Within MACE-MPA-0 (machine-learned potential), orthorhombic tridymite (silicon(IV) oxide) (space group C2221) (+2% biaxial strain in the (001) plane) is found to have an energy relative to the unstrained structure of 2.734 meV per atom and an average in-plane normal stress (+ tensile, − compressive) of 1.340 GPa.
ordered Si0.25Ge0.75O2 (space group Immm) (-1.5% biaxial strain in the (001) plane) was studied in PBE+D3(BJ), where its energy relative to the unstrained structure equals 8.806 meV per atom and its average in-plane normal stress (+ tensile, − compressive) equals -10.48 GPa.
ordered Cd0.625Zn0.375S0.125Se0.875 (space group R3m) (-3.6% biaxial strain in the (0001) plane, other dimensions held) was studied in PBEsol, where its energy relative to the unstrained structure equals 29.61 meV per atom and its average in-plane normal stress (+ tensile, − compressive) equals -5.326 GPa.
Sc2PbZrO6 (space group Pmn21) (+4.5% uniaxial strain along [100], other dimensions held) was studied in MACE-MPA-0 (machine-learned potential), where its energy relative to the unstrained structure equals 15.04 meV per atom and its tension-positive uniaxial stress equals 7.773 GPa.
L12 FeNi3 (space group Pm-3m) (+1% biaxial strain in the (001) plane) was studied in EAM (force field), where its energy relative to the unstrained structure equals 2.144 meV per atom and its average in-plane normal stress (+ tensile, − compressive) equals 3.117 GPa.
Within PET-OMAD-S (machine-learned potential), Ba2LaTaO6 (space group C2/m) (-1% biaxial strain in the (001) plane) is found to have an energy relative to the unstrained structure of 1.231 meV per atom and an average in-plane normal stress (+ tensile, − compressive) of -1.245 GPa.
Within r2SCAN, TiWO5 (space group Pmn21) (-1.2% biaxial strain in the (001) plane) is found to have an energy relative to the unstrained structure of 3.839 meV per atom and an average in-plane normal stress (+ tensile, − compressive) of -3.676 GPa.
LaYAl2S6 (space group R32) (-1.2% biaxial strain in the (0001) plane) was studied in CHGNet 0.3.0 (machine-learned potential), where its energy relative to the unstrained structure equals 2.047 meV per atom and its average in-plane normal stress (+ tensile, − compressive) equals -1.341 GPa.
Within PBE, ordered Sn0.5Ge0.25Si0.25 (space group P3m1) (+0.75% biaxial strain in the (0001) plane) is found to have an energy relative to the unstrained structure of 1.129 meV per atom and an average in-plane normal stress (+ tensile, − compressive) of 0.874 GPa.
Ni2AlSb (space group P4mm) (-1.5% biaxial strain in the (100) plane) was studied in MACE-MPA-0 (machine-learned potential), where its energy relative to the unstrained structure equals 1.957 meV per atom and its average in-plane normal stress (+ tensile, − compressive) equals -1.500 GPa.
TiBr4 (titanium(IV) bromide) (space group C2/c) (-1.2% biaxial strain in the (001) plane) was studied in PET-MAD-S 1.6+D3(BJ) (machine-learned potential), where its energy relative to the unstrained structure equals 0.624 meV per atom and its average in-plane normal stress (+ tensile, − compressive) equals -0.299 GPa.
Within r2SCAN, MgSnGe2Sb4 (space group Cm) (+3% uniaxial strain along [010], other dimensions held) (remark: doubtful) is found to have an energy relative to the unstrained structure of 4.996 meV per atom.
Within HSE06, a two-dimensional crystal of MoTe2 (molybdenum(IV) telluride) (+1.2% biaxial strain in its plane) (remark: doubtful: it includes the strain energy of another functional's geometry) is found to have an energy relative to the unstrained structure of 9.823 meV per atom.
Within MACE-MPA-0 (machine-learned potential), a two-dimensional crystal of MnBi2S4 (+0.5% biaxial strain in its plane) is found to have an energy relative to the unstrained structure of 0.346 meV per atom and a mean in-plane 2D stress (positive = tensile) of 0.569 N/m.
Within LDA, ordered Ba0.5Sr0.5TeO3 (space group Pm) (+3% biaxial strain in the (001) plane, other dimensions held) (remark: doubtful) is found to have an energy relative to the unstrained structure of 11.85 meV per atom.
MoSeTe (space group P3m1) (+1.5% biaxial strain in the (0001) plane, other dimensions held) was studied in rev-vdW-DF2, where its energy relative to the unstrained structure equals 5.368 meV per atom and its average in-plane normal stress (+ tensile, − compressive) equals 2.547 GPa.